DFT results

Formula, System, Method, Remark, Result
SiCl2OCH(CH3)2 adsorbed on Si/Ti-terminated C54-TiSi2(131) (axes a < b < c), -, rev-vdW-DF2, "some starts fell apart, so it may be short-lived", "d_min(O–Ti), adsorbate O to surface Ti 2.09 Å; d_min(Si–Ti), adsorbate Si to surface Ti 2.56 Å; d_min(Cl–Ti), adsorbate Cl to surface Ti 2.53 Å; longest C–C bond in the adsorbed species 1.52 Å; C–O bond distance in the adsorbate 1.49 Å; O–Si bond distance in the adsorbate 1.74 Å"
OH on the TiN(111) surface with a full monolayer of O substituting for the next N layer, "intact molecule, surface coverage 1.08 nm^-2", RPBE, an idealized termination; a bond of the surface opens, d_min(O_ads-Ti_surf) 1.81 Å
"Si(nPr)(OMe)3 adsorbed on hydroxylated anatase TiO2(001), with 4.7 terminal OH per nm²", "intact molecule, surface coverage 0.78 nm^-2", r²SCAN+rVV10, the real surface's reconstruction is left out, "d_min(O_ads-Ti_surf) 2.04 Å; d_min(Si_ads-O_surf) 1.71 Å; length of the shortest O-H···O H-bond, measured from the surface H atom to the acceptor 2.06 Å; largest Si-O bond length change upon adsorption 0.186 Å; largest Si-C bond length change upon adsorption 0.020 Å; largest C-O bond length change upon adsorption 0.011 Å"
adsorbed H2O on bare Ti(0001), "intact molecule, surface coverage 0.84 nm^-2", vdW-DF2, "at best metastable, as a reacted form is lower in r2SCAN+rVV10", d_min(O_ads-Ti_surf) 2.21 Å
H2O adsorbed on bare TiC(100), "coverage 0.82 per nm², intact", RPBE, -, d_min(O_ads-Ti_surf) 2.44 Å